With ωB97X-D3(BJ), we obtain for gaseous 4-NCC6H4NH2⁺ (doublet, cation of: 4-aminobenzonitrile) a ZPVE of 3.188 eV. Calculations on gaseous TiF2(NMe2)⁻ (triplet, anion of: (dimethylamido)difluorotitanium) with ωB97X-D3(BJ) (remark: a ground state's spin is unsure) yield a ZPVE of 2.264 eV. Calculations on gaseous ZrCl4(C2H4)⁺ (doublet, in loosely held pieces, cation of: tetrachloro(ethylene)zirconium) with ωB97X-D3(BJ) (remark: DFT may falsely share the charge between the ion's pieces) yield a ZPVE of 1.570 eV. With ωB97X-D3(BJ), we obtain for gaseous HCO⁻ (singlet, anion of: formyl radical) a ZPVE of 0.285 eV. Calculations on gaseous NbF4Cl (name: chlorotetrafluoroniobium) with ωB97X-D3(BJ) yield a ZPVE of 0.290 eV, a min. harmonic vib. freq. of 74 cm⁻¹ and a maximum harmonic wavenumber ν̃_max of 741 cm⁻¹. Calculations on gaseous NbCl4(NHMe) (name: tetrachloro(methylamido)niobium) with ωB97X-D3(BJ) yield a ZPVE of 1.635 eV. Calculations on gaseous BH2(PH3)⁺ (singlet, cation of: dihydrido(phosphine)boron) with ωB97X-D3(BJ) yield a ZPVE of 1.301 eV, a min. harmonic vib. freq. of 60 cm⁻¹ and a maximum harmonic wavenumber ν̃_max of 2823 cm⁻¹. With ωB97X-D3(BJ), we obtain for gaseous GaH3(C2H4)⁺ (doublet, rearranged, cation of: (ethylene)trihydridogallium) a ZPVE of 2.072 eV.